A thin film exposing the (11-20) face of palladium monotelluride (PdTe) (approx. thickness 10 Å, Fe instead of the outermost Pd) was studied in LDA (remark: doubtful), where its spin polarization near the Fermi level equals -29.67 %.
The (111) surface of Fe3As (space group Pm-3m) (4.1 Å film) was studied in r2SCAN+rVV10 (remark: doubtful), where its spin polarization near the Fermi level equals -65.51 % and its element-resolved orbital moment for the most magnetic element equals 0.057 μB.